First-principles data

Si(100)-2×1:H, with a single H on every dimer atom, reaction Si-H* + HfCp(NMe2)3 → Si-NMe2* + HfH(C5H5)(NMe2)2 (HfCp(NMe2)3 = (cyclopentadienyl)tris(dimethylamido)hafnium), lateral cell area 1.18 nm², under 10 Pa of gas
functional: transition-state theory on r2SCAN+rVV10
remark: this method missed its lab check on sticking probabilities; a lower path may exist; with estimated vibrations
log10 A (s⁻¹), reaction from the adsorbed state, 250 °C: 12.8
common logarithm of the forward reaction rate coefficient (per second, from the adsorbed state) at 250 °C: 1.7

polar orthorhombic (Pca21) HfO2 with Ca on 3.12% of the cation sites and compensating vacancies on 1.56% of the O sites, (111) film at -2% biaxial strain, one quasi-random Hf31CaO63 cell, single domain, axis 1 the long one and 3 along the polarization as counted from fluorite
functional: DFT-PBEsol
remark: not checked against measurements
elastic stiffness constant C44: 89 GPa
elastic stiffness constant C55: 90 GPa
elastic stiffness constant C66: 128 GPa

t-phase Hf0.5Zr0.5O2 (space group P42/nmc) with 12.5 cation% Sc and 12.5 cation% Ta, fully relaxed Hf12Zr12Sc4Ta4O64 supercell, one special quasi-random structure
functional: DFT (LDA)
remark: the same calculation in r2SCAN+rVV10 missed its lab check
energy referenced to the polar Pca21 structure: 45.6 meV per formula unit

HBr adsorbed on the hydroxylated (110) surface of rutile SnO2 carrying 4.7 terminal and 4.7 bridging OH per nm², 0.78 intact molecules per nm²
functional: r2SCAN+rVV10
remark: at best metastable, as a reacted form is lower in r2SCAN+rVV10
net Bader charge of the adsorbate: -0.01 e
vacuum level shift upon adsorption: 0.23 eV

shorted MIM structure with TiC(001) plates and a (001)-oriented P4mm KNbO3 insulator, 16 cation planes thick, ending in NbO2 below and KO above, rock-salt TiC strained to fit the film, abrupt single-domain model
functional: RPBE on r2SCAN+rVV10 geometries
remark: not checked against measurements; the electrode is strained by up to 8.1%; sensitive to the k-mesh; carriers spilled into the film in r2SCAN+rVV10, so barriers and fields reflect a pinned band edge, not the interface
Δ[(φn,top + φn,bottom)/2] between polarization states (up − down): -0.06 eV

perovskite BaSnO3, (110) film at +2% biaxial strain, space group Ibam, pseudocubic axes a ≤ b
functional: DFT-PBEsol
remark: the same calculation in PBEsol on the r2SCAN+rVV10 structure missed its lab check; its symmetry isn't settled; the gap is narrow, which makes responses unsure
ε∞ along a: 5.22
b-axis optical permittivity: 5.22
high-frequency dielectric constant along c: 5.26

non-crystalline In–Ga–Zn oxide with [In]:[Ga]:[Zn] = 1:1:4, Zn atom (bonded to 4 O; 2.62 Å from the defect) at an O vacancy holding two H (charge +2; as one H on metal and a hydroxyl; the missing O was bonded to 2 Ga and 1 Zn; nearest metals Ga at 1.8 Å, Zn at 1.9 Å, Ga at 2.0 Å, Ga at 3.2 Å and Ga at 3.4 Å)
functional: HSE06 on r2SCAN geometries
remark: such values missed their lab check; a learned potential made the glass
⁶⁷Zn quadrupolar coupling constant C_Q: 19.7 MHz

gaseous Ru(allyl)2(CO), name: bis(allyl)(carbonyl)ruthenium
functional: ωB97M-V without VV10//ωB97X-D3(BJ)
dipole moment μ: 1.81 D

Rh_2/ML-MoTe2 (ML = monolayer), minimum-energy surface-parallel geometry
functional: r2SCAN+rVV10
closest Rh···Rh contact within the cluster: 2.62 Å
minimum distance to surface Te atoms: 2.47 Å
Bader charge transfer from the cluster to the support (positive when the cluster loses electrons): -0.31 e
net spin magnetisation of the cluster by Hirshfeld partitioning: 1.6 Bohr magnetons
energy to detach the cluster from the support with its shape held frozen (positive if bound): 4.29 eV

appearance of O⁺ from gaseous SbOF3 under electron impact (co-products: SbF3 + 2 e⁻)
functional: ωB97M-V//ωB97X-D3(BJ)
remark: not checked against measurements
minimum energy thermochemically required for the reaction at 0 K: 15.55 eV

MoO2Cl2/Mo(111) adsorption system
functional: rev-vdW-DF2
remark: some starts fell apart, so it may be short-lived
shortest Mo(adsorbate)–Mo(surface) bond length: 2.62 Å
minimum adsorbate–surface Cl–Mo distance: 2.52 Å
minimum adsorbate–surface O–Mo distance: 1.86 Å
d(Mo–Cl) in the adsorbate: 2.56 Å
d_max(Mo-O) within the adsorbate: 2.01 Å

NO on a TiN(111) slab whose next N layer is fully exchanged for O, 1.08 intact molecules per nm²
functional: rev-vdW-DF2
remark: not checked against measurements; an idealized termination; a bond of the surface opens
E_ads (negative for stable adsorption): -0.92 eV

gaseous ZnMe(SH), name: methyl(sulfanyl)zinc
functional: ωB97M-V//ωB97X-D3(BJ)
contribution of sulfur 3p atomic orbitals to the molecular orbital that loses an electron on vertical ionization: 97 %
RMS radius of the orbital vacated by vertical ionization: 1.4 Å

rhodium metal in Fm-3m, cubic, suspended (110)-oriented film, 0.67 nm in thickness,, slab of 5 atomic layers, ordered O adlayer (9.8 atoms/nm²) on the top surface, 300 K, transport along [001]
functional: RPBE on rescaled r2SCAN geometries
remark: not checked against measurements; functionals differ widely on its moments
ballistic conductance per unit width G/W: 8.52 G₀/nm
ballistic conductance per unit area: 0.969 ×10¹⁵ S/m²
ballistic conductance per unit area relative to bulk: 0.416
(σ/τ)/(σ/τ)_bulk at equal constant τ: 0.130
ballistic conductance ratio G/G_clean (same crystallographic direction): 0.624

Mo at the Σ11 (113)[1-10] symmetric tilt grain boundary in fcc Ir, substitutional at Ir site, 1.17 solute atoms/nm²
functional: PBEsol+SOC + Landauer transport
remark: the same calculation in r2SCAN missed its lab check on pure metals' clean boundaries; the solute hardly binds there; the solute's site lies off the boundary plane; may not be converged
excess specific resistance relative to the clean boundary: 0.061 fΩ m²
area-specific resistance: 0.389 fΩ m²
⟨R⟩, average electron reflection probability: 43.0 %
area-normalised Landauer conductance, G/A: 1.105 ×10¹⁵ S/m²

otherwise H-covered Si0.25Ge0.75(001)-2×1, band of the antisymmetric Si-H stretch of SiH3 bonded to Si (4 modes per cell) at the reacting site after the step Si2H6(g) → SiH3* + SiH3* (at the two atoms of one dimer (bare Si and bare Si)), 2.5 nm² cell
functional: DFT-PBEsol
remark: the product may have lower forms
average length of the bonds undergoing the stretching vibration: 1.501 Å